DD-PBE0 on HSE06 geometries run on baddeleyite-type HfO2, (W_Hf–V_Hf) defect complex, charge -1, spin 1/2, about C1 symmetry, nucleus: W with 7 O at 1.75 to 2.30 Å, part of the defect, 3.67 Å from the atom with the most spin (remark: this charge is never the stable one) finished: net spin within the atom's Voronoi cell = 0.000 electrons